DFT results

According to PBE, W2PdNi (Pmmm) has a theoretical density of 15.24 g/cm³, a nearest-neighbor distance averaged over all atoms of 2.631 Å, a unit-cell parameter a of 2.694 Å, a b of 3.980 Å, a c lattice constant of 5.412 Å and a Pd-site bond length averaged over the 12 nearest neighbours of 2.762 Å.
At the PBEsol level, YNbO4 (I-4m2) (uniaxial strain ε = +2% along [110]) shows a strain energy of 1.912 meV per atom and an axial stress under uniaxial loading (tensile positive) of 2.195 GPa.
According to LDA, Ge4SSe2Te (Pm) (+3% uniaxial strain along [010]) has an effective mass of electrons of 0.20 mₑ.
At the MACE-MPA-0 (machine-learned potential) level, TaIrAl2 (I-4m2) (uniaxial strain ε = +1.2% along [110]) shows a volume of 15 Å3/atom.
At the PET-OMat-S (machine-learned potential) level, Hf3Ag3Sn2 (P4mm) shows an incompressibility of 95 GPa.
At the rev-vdW-DF2 level, NbMoSSe3 (P3m1) (under biaxial strain of +0.5% in the (0001) plane) shows a strain perpendicular to the (0001) plane of -0.214 %.
According to PBE+D3(BJ), MgLiSn (F-43m) has a density of states within about 0.2 eV of the Fermi energy of 0.401 states/eV per atom, an average Fermi velocity of 9.228 10⁵ m/s, a polycrystalline shear modulus in the Voigt-Reuss-Hill approximation of 20.95 GPa, a Hill Young's modulus E_H of 52.73 GPa, an elastic stiffness constant C11 of 56.42 GPa and an elastic stiffness constant C12 of 26.38 GPa.
At the PBEsol level, Sr3MgCoO6 (R-3c) (alternating spin-up and spin-down (0001) planes) shows a volume of 13 Å3/atom.
At the PET-OMAD-S (machine-learned potential) level, TiSiTaC3 (C222) shows a volume of 12 Å3/atom.
According to WC, PbZn2S2Se (P3m1) has an effective mass of electrons of 1.23 mₑ.
According to PET-OMAD-S (machine-learned potential), SrCaTi2O6 (P4/mmm) has a volume of 12 Å3/atom.
At the HSE06@PBE level, Pb3Cd2Se5 (C2/m) (+2% biaxial strain in the (001) plane, other dimensions held) shows a computed direct gap E_g,dir of 1.710 eV.
At the PBE+D3(BJ) level, PbSiAs2 (R3m) (under biaxial strain of +0.75% in the (0001) plane) shows a unit-cell parameter a of 3.907 Å, a c lattice constant of 25.99 Å, a theoretical density of 5.585 g/cm³, a nearest-neighbor distance averaged over all atoms of 2.462 Å, a shortest As–neighbor distance in the first coordination shell of 2.316 Å and a longest As bond length in the first coordination shell of 2.477 Å.
According to LAK, CdHgBe2Se4 (P3m1) has a direction-averaged hole mass m_h (harmonic mean) of 0.430 mₑ.
According to r²SCAN, GeC (R3m) has a computed E_g of 2.3 eV.
At the PBE level, Cs2MnNiI6 (P-3m1) shows a volume of 41 Å3/atom.
According to Tersoff (force field), ordered Si0.375Ge0.625 (P-43m) (under biaxial strain of +0.5% in the (001) plane) has a frequency of the lowest Γ-point optical mode (negative values denote imaginary frequencies) of 168.4 cm^-1.
At the PBEsol level, ordered Ga0.4In0.6P (Imm2) shows a theoretical density of 4.583 g/cm³, a nearest-neighbor distance averaged over all atoms of 2.415 Å, a unit-cell parameter a of 4.022 Å, a b of 20.12 Å, a c lattice constant of 5.718 Å and an In-site bond length averaged over the 4 nearest neighbours of 2.533 Å.
At the PBEsol level, ordered Fe2As0.5P0.5 (P4mm) (under biaxial strain of +1.2% in the (001) plane) shows a unit-cell parameter a of 3.533 Å, a c lattice constant of 5.632 Å, a theoretical density of 7.779 g/cm³, a nearest-neighbor distance averaged over all atoms of 2.251 Å, a shortest Fe–neighbor distance in the first coordination shell of 2.227 Å and a longest Fe bond length in the first coordination shell of 2.701 Å.
According to PET-OMAD-S (machine-learned potential), an ultrathin sheet of Ge2PBr (strained -2% along both in-plane axes) (remark: without LO-TO splitting) has a highest Γ-point phonon frequency of 372 cm^-1.
At the MACE-MPA-0 (machine-learned potential) level, LiAuO (Fddd) (uniaxial strain ε = -0.75% along [100]) shows a volume of 13 Å3/atom.
According to GW (G₀W₀@PBEsol), CsBa2PI2 (P-6m2) (under +1.12% shear between [0001] and [11-20]) has a computed direct gap E_g,dir of 2.209 eV.
According to HSE06@PBE, alpha-CsCl (Pm-3m) has a computed direct gap E_g,dir of 6.640 eV. When CsCl (Pm-3m) is measured, the band gap is 8.2 eV.
According to r²SCAN, InGa5SbAs5 (P3m1) (remark: doubtful: so small a gap may close between the k-points) has a computed E_g of 0.0 eV.